[DFT (r2SCAN)] AgO [I41/a]: incompressibility = 82 GPa
[DFT (r2SCAN)] KSn₄P₃O₁₂ [R3c, No. 161]: ΔH_f = -2.09 eV atom⁻¹
[DFT (r2SCAN)] VCo2Pd [R-3m]: V 3d projected DOS at the Fermi level (states/eV per V atom) = 0.66, Co 3d projected DOS at the Fermi level (states/eV per Co atom) = 0.54, Pd 4d projected DOS at the Fermi level (states/eV per Pd atom) = 0.27
[DFT (r2SCAN)] aluminogermanate sodalite Al₃Na₄Ge₃O₁₂I: calculated min. direct gap = 4.15 eV, calculated band gap in the presence of spin-orbit coupling = 3.89 eV